{"compound": "O dangling bond (backed by one Si) with added H near the interface of SiO2 on 3C-SiC(001)", "system": "3.6 Å deep in a-SiO2, measured from interface 1", "method": "HISS", "remark": "one site in one model; shallow levels aren't counted; a lower structure may be missing", "stable charge across the gap of 3C-SiC [e]": 0.00}